r2SCAN+rVV10 gives a Re adatom on Ir(100) a distance to the nearest Ir atom (at its lowest site) of 2.44 Å, a height above the clean surface's outermost atom (at its lowest site) of 1.54 Å, a Bader charge (at its lowest site) of 0.51 e and a magnitude of its Hirshfeld spin moment (at its lowest site) of 0.92 μB.